Computed values

Q: What does DFT (r2SCAN) give for the (114) surface of Ag2BeSnTe4 (I-4) (remark: perhaps lowered by a distortion)?
A: The γ$_{surf}$ is 0.36 J/m².

Task: estimate the r2SCAN+rVV10 result for a (110)-oriented SrNd$_2$Se$_4$ surface (#122).
Answer: γ$_{surf}$ 0.87 J/m²